First-principles data

Crystal  System  Method  Remark  Result
Pd on Zr's site in amorphous ZrB2  mean over sites  PBEsol on r2SCAN geometries  not checked against measurements; a learned potential made the glass  substitutional defect formation energy (bulk Pd and bulk Zr reservoirs) 1.82 eV
wurtzite gallium nitride  Fe_Ga–Zn_Ga, net spin 4 μB at charge 0 and 5 μB at charge -1, in a metastable form at charge 0  HSE06 + one-dimensional multiphonon theory  from an extrapolated curve; near or past the s-wave limit, so it only shows fast capture; such values missed their lab check badly, and real capture can be far faster  σp (direct multiphonon, 300 K, q = -1) 4.1e-14 cm²; σp (direct multiphonon, 150 K, q = -1) 6.9e-14 cm²; σp (direct multiphonon, 450 K, q = -1) 3.3e-14 cm²; hole capture coefficient Cp at 300 K by direct multiphonon capture, initial charge state -1 4.1e-07 cm³/s; apparent activation energy Eσ for hole capture at charge -1, from the cross-section near 300 K -0.02 eV
amorphous In-Zn mixed oxide with a molar In-to-Zn ratio of 5:1  In atom (bonded to 5 O at 2.03 to 2.39 Å), defect-free, quenched sample 5  LAK on r2SCAN geometries  such values missed their lab check, which had only other elements; a learned potential made the glass; the sign means little, as η is near 1  indium-115 quadrupolar coupling C_Q -314 MHz
hydroxylated rutile SnO2(110) with surface densities of 4.7 terminal and 4.7 bridging OH per nm²  C atom (in CH3O3S; bonded to 3 H and S) of the adsorbed product of the step OH* + MeSO3H → O3SMe* + H2O, coverage 0.78 per nm²  PBEsol ΔSCF on r2SCAN+rVV10 geometries  its lab check passed, but had no case like this; the product may have lower forms  C 1s binding energy (referenced to the vacuum level of the adsorbate-free surface, calibrated to one measured line) 290.55 eV